At the DFT (LDA) level, TiB (space group Pnma) shows a density of states within about 0.2 eV of the Fermi energy of 0.519 states/eV per atom.
At the DFT (LDA) level, Ti4CrN4 (space group I4/m) shows a density of states within about 0.2 eV of the Fermi energy of 0.443 states/eV per atom and a largest single-site spin moment (m_max) of 0.000 μB.
At the OFR2 level, La₄Al₃Ga (space group #12) shows a density of states within about 0.2 eV of the Fermi energy of 0.510 states/eV per atom.
At the v2-sregTM level, Y2RePt3Si4 (space group P-4m2) (+3% biaxial strain in the (001) plane) shows a density of states within about 0.2 eV of the Fermi energy of 0.383 states/eV per atom.
At the SG4 level, In₃B₂SbAs₄ (space group #44) shows a density of states within about 0.2 eV of the Fermi energy of 0.132 states/eV per atom.
At the DFT (r2SCAN) level, LaIrGe₃ (space group #107) shows a density of states within about 0.2 eV of the Fermi energy of 0.287 states/eV per atom.
At the DFT (LDA) level, Au₄NiCd (space group #123) shows a density of states within about 0.2 eV of the Fermi energy of 0.396 states/eV per atom.
At the mBEEF level, V₄WC₄P (space group #166) shows a density of states within about 0.2 eV of the Fermi energy of 0.686 states/eV per atom.